## regular Si-Si bond with added 2 H near the interface of nitrided SiO2 on Si(001), located in Si, interface 1 at a distance of 1.2 Å
r²SCAN results
remark: one site in one model; shallow levels aren't counted
q for all E_F within the Si band gap: 0.00 e

## a Si dangling bond (backed by two N and one O) with added Cl near the interface of Si4O5N2 on Si(001), 4.1 Å into the amorphous Si4O5N2 from interface 1
r²SCAN results
remark: one site in one model; shallow levels aren't counted; a lower structure may be missing
q for all E_F within the Si band gap: 0.00 e

## oxygen vacancy near the HfO₂/Si(001) interface, depth 6.6 Å in a-HfO₂ from interface 2, the lower face of Si(001), with 3 Hf nearest neighbours
HISS results
remark: one site in one model; shallow levels aren't counted; a lower structure may be missing
q for all E_F within the Si band gap: 2 e